Crystal  Case  Method  Remark  Result
amorphous InGaZnO4  In atom (bonded to 5 O; to 6 O without the defect; 2.27 Å from the defect) at an O vacancy (charge 0; the missing O was bonded to 3 In and 1 Zn; nearest metals Zn at 1.6 Å, In at 2.0 Å, In at 2.3 Å, In at 2.5 Å and Zn at 3.0 Å)  HSE06 on r²SCAN geometries  such values missed their lab check, which had only other elements; a learned potential made the glass  ¹¹⁵In quadrupole coupling C_Q (eQV_zz/h) -251 MHz
Cl dopant at the O site of amorphous In-Zn-O with cation ratio In:Zn = 2:1  O site, d(O–Zn) = 1.96, 2.04 Å and d(O–In) = 2.13, 2.20 Å in the pristine structure  HSE06  a learned potential made the glass; not checked against measurements; one site in one model  O vacancy filling energy relative to ½Cl₂ (q = 0 empty, q = +1 filled, EF at the CBM, negative if exothermic) -1.80 eV; O vacancy filling energy relative to ½Cl₂ (q = +2 empty, q = +1 filled, EF at the CBM, negative if exothermic) -1.16 eV